DFT results

- CuNi2O4 in Fd-3m: r2SCAN meta-GGA mean atomic spin moment of copper including its induced spin density 0.62 Bohr magnetons, mean atomic spin moment of nickel including its induced spin density 0.81 Bohr magnetons
- Mn2CrO4 in C2/c: r2SCAN meta-GGA mean atomic spin moment of chromium including its induced spin density 2.9 Bohr magnetons
- La2Mn2O3Se2 in I4/mmm: r2SCAN meta-GGA mean atomic spin moment of manganese including its induced spin density 5 Bohr magnetons
- AgHf2TeO8 in Cmmm: r2SCAN meta-GGA mean atomic spin moment of silver including its induced spin density 0.80 Bohr magnetons